Computed values

When Ga2Mg2S3Te2 (#164) (at the lattice parameters of Mg2Al2S3Te2) is calculated with HSE06+D3, the computed band gap is 2.1 eV.